First-principles data

formula  case  theory  remark  result
non-crystalline In-Ga oxide of metal composition In:Ga = 1:5  Ga atom (bonded to 4 O at 1.81 to 1.95 Å), pristine structure from quench run 8  r2SCAN with semicore states  such values missed their lab check; a learned potential made the glass  quadrupole coupling C_Q of ⁷¹Ga 21.2 MHz
amorphous In-Ga-Zn oxide (In:Ga:Zn = 3:2:1)  Ga atom (bonded to 5 O at 1.86 to 2.05 Å), defect-free, quenched sample 4  LAK on r2SCAN geometries  such values missed their lab check; a learned potential made the glass  quadrupole coupling C_Q of ⁷¹Ga -20.7 MHz
a-In–Ga–Zn–O with cation ratio In:Ga:Zn = 2:1:1  Ga atom (bonded to 4 O at 1.81 to 1.93 Å), pristine structure from quench run 8  r2SCAN with semicore states  such values missed their lab check; a learned potential made the glass  quadrupole coupling C_Q of ⁷¹Ga 19.4 MHz
non-crystalline Ga-Zn oxide of metal composition Ga:Zn = 5:1  Ga atom (bonded to 5 O; 3.60 Å from the defect) at an O vacancy holding one H (charge +1; as H on metal; the missing O was bonded to 3 Ga; nearest metals Ga at 1.9 Å, Ga at 2.0 Å, Ga at 2.1 Å, Ga at 3.0 Å and Ga at 3.5 Å)  HSE06 on r2SCAN geometries  such values missed their lab check; a learned potential made the glass  quadrupole coupling C_Q of ⁷¹Ga 10.8 MHz
amorphous In-Ga-Zn oxide (In:Ga:Zn = 1:4:1)  Ga atom (bonded to 4 O; 3.08 Å from the defect) at an O vacancy holding one H (charge +1; as H on metal; the missing O was bonded to 1 In and 2 Ga; nearest metals Ga at 2.0 Å, In at 2.1 Å, Ga at 2.2 Å, Ga at 3.1 Å and In at 3.6 Å)  HSE06 on r2SCAN geometries  such values missed their lab check; a learned potential made the glass  quadrupole coupling C_Q of ⁷¹Ga 22.3 MHz
amorphous Ga2O3  Ga atom (bonded to 4 O; 2.85 Å from the defect) at an O vacancy holding one H (charge +1; as H on metal; the missing O was bonded to 3 Ga; nearest metals Ga at 1.7 Å, Ga at 1.9 Å, Ga at 2.8 Å, Ga at 2.9 Å and Ga at 3.2 Å)  HSE06 on r2SCAN geometries  such values missed their lab check; a learned potential made the glass  quadrupole coupling C_Q of ⁷¹Ga 37.1 MHz
non-crystalline Ga-Zn oxide of metal composition Ga:Zn = 2:1  Ga atom (bonded to 4 O at 1.79 to 1.88 Å) (the lower in coupling of 2 such), pristine structure from quench run 4  r2SCAN with semicore states  such values missed their lab check; a learned potential made the glass  quadrupole coupling C_Q of ⁷¹Ga -21.9 MHz
non-crystalline Ga-Zn oxide of metal composition Ga:Zn = 1:1  Ga atom (bonded to 4 O at 1.84 to 1.88 Å), pristine structure from quench run 5  r2SCAN with semicore states  such values missed their lab check; a learned potential made the glass  quadrupole coupling C_Q of ⁷¹Ga 19.3 MHz
a-In–Ga–Zn–O with cation ratio In:Ga:Zn = 2:3:1  Ga atom (bonded to 5 O; 3.59 Å from the defect) at an O vacancy (charge +2; the missing O was bonded to 1 In and 2 Ga; nearest metals Ga at 2.3 Å, Ga at 2.4 Å, In at 2.6 Å, Zn at 2.8 Å and Ga at 3.1 Å)  r2SCAN  such values missed their lab check; a learned potential made the glass; includes a lasting rearrangement of the glass  quadrupole coupling C_Q of ⁷¹Ga -19.5 MHz; field-gradient asymmetry η 0.55
non-crystalline In-Ga oxide of metal composition In:Ga = 1:2  Ga atom (bonded to 5 O; 3.87 Å from the defect) at an O vacancy holding one H (charge +1; as H on metal; the missing O was bonded to 3 Ga; nearest metals Ga at 1.6 Å, Ga at 2.8 Å, Ga at 2.9 Å, In at 3.1 Å and Ga at 3.5 Å)  HSE06 on r2SCAN geometries  such values missed their lab check; a learned potential made the glass  quadrupole coupling C_Q of ⁷¹Ga 12.2 MHz
non-crystalline In-Ga oxide of metal composition In:Ga = 1:1  Ga atom (bonded to 4 O; to 5 O without the defect; 3.95 Å from the defect) at an O vacancy with one H 2.1 Å away (charge -1; as H on metal; the missing O was bonded to 2 In and 1 Ga; the metals nearest to the vacant site are Ga at 1.6 Å, In at 2.0 Å, In at 2.2 Å, In at 3.7 Å and Ga at 3.7 Å)  r2SCAN  such values missed their lab check; a learned potential made the glass; it may ionize in a larger cell; metals trap two of the electrons, and in HSE06 such forms are almost never as stable as charge +1  quadrupole coupling C_Q of ⁷¹Ga 20.9 MHz; field-gradient asymmetry η 0.54
non-crystalline Ga-Zn oxide of metal composition Ga:Zn = 1:2  Ga atom (bonded to 4 O; 3.73 Å from the defect) at interstitial H (charge +1; as a hydroxyl; nearest metals Ga at 2.5 Å, Zn at 2.6 Å, Zn at 2.7 Å, Ga at 2.8 Å and Zn at 3.0 Å)  LAK on r2SCAN geometries  such values missed their lab check; a learned potential made the glass; includes a lasting rearrangement of the glass  quadrupole coupling C_Q of ⁷¹Ga -9.5 MHz